According to r²SCAN, NiCuSn4 (space group P4/mmm) has an average partial charge on nickel by Bader partitioning of -0.45 e, an average partial charge on copper by Bader partitioning of -0.32 e and an average partial charge on tin by Bader partitioning of 0.19 e. At the r²SCAN level, SrPd2As2 (space group I4/mmm, #139) shows an average partial charge on strontium by Bader partitioning of 1.45 e, an average partial charge on palladium by Bader partitioning of -0.37 e and an average partial charge on arsenic by Bader partitioning of -0.35 e. According to r2SCAN+rVV10, C6H4Cl4GaNSTe (space group P-1, #2) has an average partial charge on nitrogen by Bader partitioning of -1.30 e, an average partial charge on hydrogen by Bader partitioning of 0.10 e, an average partial charge on gallium by Bader partitioning of 1.65 e, an average partial charge on carbon by Bader partitioning of 0.06 e, an average partial charge on tellurium by Bader partitioning of 1.36 e and an average partial charge on sulfur by Bader partitioning of 0.02 e. At the r²SCAN level, KNa2SnF8 (space group P2/m, #10) shows an average partial charge on potassium by Bader partitioning of 0.92 e, an average partial charge on sodium by Bader partitioning of 0.91 e, an average partial charge on tin by Bader partitioning of 2.84 e and an average partial charge on fluorine by Bader partitioning of -0.70 e. According to r²SCAN, YGaSi (space group I41md, #109) has an average partial charge on yttrium by Bader partitioning of 1.60 e, an average partial charge on gallium by Bader partitioning of -0.66 e and an average partial charge on silicon by Bader partitioning of -0.93 e. According to r²SCAN, Zr3Te (space group P42/n, #86) has an average partial charge on zirconium by Bader partitioning of 0.60 e and an average partial charge on tellurium by Bader partitioning of -1.79 e. According to r2SCAN+U, MnFeO3 (space group Ibca, #73) has an average partial charge on manganese by Bader partitioning of 1.82 e, an average partial charge on iron by Bader partitioning of 1.93 e and an average partial charge on oxygen by Bader partitioning of -1.25 e. According to r²SCAN, La4Ni2Zn3 (space group C2/m) has an average partial charge on lanthanum by Bader partitioning of 0.94 e, an average partial charge on nickel by Bader partitioning of -1.00 e and an average partial charge on zinc by Bader partitioning of -0.59 e. At the r²SCAN level, Ba2Ti11O24 (space group P1, #1) shows an average partial charge on barium by Bader partitioning of 1.70 e, an average partial charge on titanium by Bader partitioning of 2.33 e and an average partial charge on oxygen by Bader partitioning of -1.21 e. According to r²SCAN, VWCrRh9 (space group R3m, #160) has an average partial charge on vanadium by Bader partitioning of 1.30 e, an average partial charge on tungsten by Bader partitioning of 1.10 e, an average partial charge on chromium by Bader partitioning of 1.01 e and an average partial charge on rhodium by Bader partitioning of -0.38 e. According to r²SCAN, Ca2BiAlO6 (space group P21/c) has an average partial charge on calcium by Bader partitioning of 1.60 e, an average partial charge on bismuth by Bader partitioning of 2.59 e, an average partial charge on aluminum by Bader partitioning of 2.59 e and an average partial charge on oxygen by Bader partitioning of -1.40 e. According to r²SCAN, RhPtZn4Ge2 (space group P-6m2, #187) has an average partial charge on rhodium by Bader partitioning of -0.93 e, an average partial charge on platinum by Bader partitioning of -1.28 e, an average partial charge on zinc by Bader partitioning of 0.44 e and an average partial charge on germanium by Bader partitioning of 0.23 e.